Computed values

alpha-Al<sub>2</sub>O<sub>3</sub>, H interstitial defect complexed with a substitutional Ca impurity at the Al site, charge +2, spin 1, about C1 symmetry, nucleus: O with 3 Al at 1.86 to 1.94 Å and 1 Ca at 2.15 Å, 2.15 Å from the atom with the most spin
functional: r2SCAN on HSE06 geometries
remark: in a test radical the isotropic part was over 25% off the all-electron value
isotropic part of the ¹⁷O hyperfine tensor: -39.2 MHz
uniaxial hyperfine constant b of the oxygen-17 nucleus (A∥ = a + 2b): -31.4 MHz

polar orthorhombic HfO<sub>2</sub> (space group Pca2<sub>1</sub>), substitutional Zr impurity at the Hf site complexed with a substitutional Si impurity at the Hf site, charge -1, spin 1/2, about C1 symmetry, nucleus: O with 1 Si at 1.68 Å and 2 Hf at 2.17 to 2.22 Å, 1.68 Å from the atom with the most spin
functional: hybrid DFT (HSE06)
remark: the electron may be partly the host's own
isotropic part of the ¹⁷O hyperfine tensor: -67.6 MHz
uniaxial hyperfine constant b of the oxygen-17 nucleus (A∥ = a + 2b): -10.7 MHz
spin-up minus spin-down electron count in the atom's Voronoi cell: 0.065 electrons
site-projected net spin of s character (PAW sphere): 0.008 electrons
local p-channel spin population (PAW-sphere projection): 0.047 electrons